[DFT-r2SCAN] RbAsS2 (Cc): enthalpy of formation = -0.75 eV atom⁻¹